Calculated properties

r2SCAN+rVV10 gives a free-standing ZrO2 slab (parent phase: monoclinic P21/c, orientation: (100), cation layers: 6) (with 1 × (3 O replaced by 2 N) on each face per 28 Å² cell) (remark: not checked against measurements; the k-mesh can miss a band edge) a bulk-referenced electron affinity (average of the two surfaces) of 1.78 eV.
r2SCAN+rVV10 gives an unsupported 8-cation-layer (011) slab cleaved from ferroelectric o-HfO2 (Pca21) (polar axis c, with 1 × (F⁻ added on the positive face and H⁺ added on the negative face) per 37 Å² cell) (remark: not checked against measurements; sensitive to the arrangement of H; the k-mesh can miss a band edge) an Eea relative to the bulk conduction-band edge (positively polarised face) of 3.72 eV and an electron affinity χ of the negatively poled surface, referenced to the bulk conduction band minimum of 1.17 eV.
one-shot HSE06 on r2SCAN+rVV10 orbitals and geometries predicts that a free-standing Hf0.5Zr0.5O2 slab (parent phase: monoclinic P21/c, orientation: (010), cation layers: 6) (Hf and Zr in alternate planes, with 1 × (3 O replaced by 2 N) on each face per 27 Å² cell) (remark: not checked against measurements; the k-mesh can miss a band edge) has an electron affinity from the bulk band edge for the surface with the higher vacuum level of 3.48 eV and an Eea relative to the bulk conduction-band edge (face with the lower vacuum energy) of 1.40 eV.